At the HSE06 level, a near-interfacial V_Ge center in an Al₂O₃-on-Ge(001) stack (in Ge, d = 4.7 Å from interface 1 (top Ge(001) face/Al₂O₃), site CN = 4 (Ge)) (remark: one site in one model; this method missed its lab check) shows an isotropic Ge-73 hyperfine coupling of the atom with the most spin (charge state -1) of -123.4 MHz. At the optB86b-vdW level, a 180°-rotated stack of CdI₂-type monolayer ZnCl₂ on monolayer HfS₂ with AbC AcB registry (anion positions in capital letters, lowest plane first, strained to remove the lattice mismatch) (remark: not checked against measurements) shows an interlayer spacing between the facing atomic planes of 3.038 Å, an electrostatic potential step (vacuum above minus below) of 88.2 mV, an interlayer shear mode of rigid layers of 16.9 cm-1 and an interlayer breathing mode of rigid layers of 34.8 cm-1. At the r2SCAN on r2SCAN+rVV10 geometries level, a free-standing (001) film of 6 cation layers cut from polar orthorhombic (Pca21) ZrO2 (polar axis c, with 1 × (O replaced by N on the positive face and O replaced by F on the negative face) per 27 Å² cell) (remark: not checked against measurements; rough, as the bare film leaves this phase) shows an energy change from the bare film (per pair of charges put on the faces, taking up HF and NH3 and giving off H2O, negative if favorable) of 2.513 eV. According to B2GP-PLYP-D3(BJ)//ωB97X-D3(BJ), gaseous SbCl2(NEt2) (name: dichloro(diethylamido)antimony) (remark: not checked against measurements) has a vertical ionization energy of 8.52 eV, an adiabatic electron affinity of 1.44 eV and an anion vertical detachment energy of 2.91 eV.